Simulation summary

GGA-PBEsol gives Sc-doped wurtzite AlN with Sc on 8.33% of cation sites (0 GPa, one Al44Sc4N48 quasirandom supercell, lowest of the unconstrained ferroelectric switching paths found, 48 formula units) (remark: not checked against measurements) a polarization switching barrier of 81.0 meV per formula unit.

HSE06 on r2SCAN+rVV10 geometries predicts that antipolar orthorhombic (Pbca) Hf0.5Zr0.5O2 with La on 12.5% of the cation sites, Si on 6.25% of the cation sites and compensating vacancies on 3.12% of the O sites (stress-free, one quasi-random Hf13Zr13La4Si2O62 cell) (remark: not checked against measurements) has a theoretical E_gap (counting any defect levels) of 5.37 eV.

transition-state theory on HSE06-D3(BJ)//r2SCAN+rVV10 predicts that the reaction O-H* + MoOF4 → O-MoOF3* + HF on β-Si3N4(0001) with 6.0 × 10¹⁴ cm⁻² OH and 6.0 × 10¹⁴ cm⁻² NH (10 Pa gas pressure, 1.50 nm² cell) (remark: r2SCAN+rVV10 missed its lab check on sticking probabilities; from a constrained structure, not a true saddle; includes a surface proton's move; the slab has a lower form; with estimated vibrations) has an Arrhenius activation energy referenced to the adsorbed state at 250 °C of 1.23 eV and a lg(k/s⁻¹) for the reaction starting from the adsorbed state, 250 °C of 1.3.

HSE predicts that Sc on Ga's site in beta-Ga2O3 (space group C2/m) (in its lowest form at each charge) (remark: not checked against measurements) has a lowest eigenvalue of the elastic dipole tensor in charge state 0 (positive for lattice expansion) of 6.1 eV, a second-largest principal component of the elastic dipole tensor for charge state 0 (positive if the defect expands the lattice) of 7.1 eV and an elastic dipole tensor, max. principal value (q = 0, > 0 for expansion) of 7.6 eV.

r²SCAN gives a Ga atom (bonded to 4 O; 3.25 Å from the defect) at interstitial H (charge -1; as H on metal; nearest metals Ga at 1.5 Å, Ga at 2.0 Å, Ga at 3.2 Å, Zn at 3.3 Å and Ga at 3.6 Å) in gallium zinc oxide (amorphous, 5 Ga per 1 Zn) (remark: such values missed their lab check; a learned potential made the glass; usually not the lowest form at this charge; includes a lasting rearrangement of the glass) a nuclear quadrupole coupling constant C_Q of ⁷¹Ga of -24.6 MHz and a η_Q of 0.41.

HSE06 on r2SCAN geometries predicts that an In atom (bonded to 6 O; to 5 O without the defect; 3.14 Å from the defect) at interstitial H (charge -1; as a hydroxyl; nearest metals In at 2.4 Å, In at 2.5 Å, In at 2.5 Å, In at 2.6 Å and In at 3.1 Å) in a-InGaZnO (In:Ga:Zn = 10:1:1) (remark: such values missed their lab check, which had only other elements; a learned potential made the glass; it may ionize in a larger cell; metals trap two of the electrons, and in HSE06 such forms are almost never as stable as charge +1; includes a lasting rearrangement of the glass; the sign means little, as η is near 1) has a QCC C_Q for In-115 of -234 MHz.

rev-vdW-DF2 predicts that C2H2 adsorbed on Al/Ir-terminated IrAl(110) (remark: this method missed its lab check) has an E_ads (negative if bound) of -2.75 eV and a reaction energy of formation from gaseous CH4 and gaseous H2 of 1.75 eV.

r²SCAN gives the P_N defect in sinoite (Si2ON2) (remark: this charge state isn't settled) a P–Si nearest-neighbour bond length for charge -3 of 2.10 angstrom and a P off-site displacement, q = -3 of 2.32 angstrom.